In2Al5AsSb6 (P1), Pb_Al center (site 4 of 5), 1/10 substitution by GGA-PBE => calculated electronic gap between occupied and empty levels 0.000 eV
MoSeTe (P-6m2), neutral V_Mo center (next to 6 Se), 24 atoms per supercell by rev-vdW-DF2 (remark: doubtful: the moment doesn't fit the electron count, so bands are partly filled on this k-mesh) => calculated electronic gap between occupied and empty levels 0.000 eV
HfSSe (P-3m1), Sb_S center, 1/8 substitution by PBE+D3(BJ) => calculated electronic gap between occupied and empty levels 0.000 eV
TiSnS3Se (P3m1) by LDA+U => calculated electronic gap between occupied and empty levels 0.000 eV
Sr6GaN5 (P63/mcm) by HSE => calculated electronic gap between occupied and empty levels 1.169 eV
ordered GaTe0.5Se0.5 (P-6m2) by DFT-LDA => calculated electronic gap between occupied and empty levels 0.000 eV
GaB2As3 (P3m1), neutral Li_i center, 24 atoms per supercell by optB88-vdW => calculated electronic gap between occupied and empty levels 0.000 eV
BiSb7 (R3m), neutral V_Sb center (site 1 of 3), 32 atoms per supercell by PBE+D3(BJ) => calculated electronic gap between occupied and empty levels 0.000 eV
ordered Si0.5Ge0.5 (P-6m2), In_Si center (next to 4 Ge), 6.25% In-doped by GGA-PBE => calculated electronic gap between occupied and empty levels 0.000 eV
2H-molybdenum(IV) telluride (P63/mmc), Bi_Mo center, 1/8 substitution by rVV10 => calculated electronic gap between occupied and empty levels 0.000 eV
Sn3SSeTe (P3m1), neutral Se_i center, 24 atoms per supercell by r²SCAN => calculated electronic gap between occupied and empty levels 0.148 eV
ordered In0.4Ga0.4Al0.2As (R3m), neutral Ga_In center (site 1 of 2), 40 atoms per supercell by PBE+D3(BJ) => calculated electronic gap between occupied and empty levels 0.100 eV
B2NP (Cm), Si substituting for N (site 1 of 3), 1 in 8 by r²SCAN => calculated electronic gap between occupied and empty levels 0.000 eV
Sb4SeTe5 (P1), neutral Sb vacancy (site 3 of 4), 30-atom cell by DFT-LDA => calculated electronic gap between occupied and empty levels 0.000 eV
MoSi2-type FeAl2 by GGA-PBEsol => calculated electronic gap between occupied and empty levels 0.000 eV
In4Al2As3Sb3 (P1), neutral V_As center (site 2 of 3), 24 atoms per supercell by HSE (remark: doubtful: the step to a band edge, which was taken from another method's bands, may not hold here) => calculated electronic gap between occupied and empty levels 0.000 eV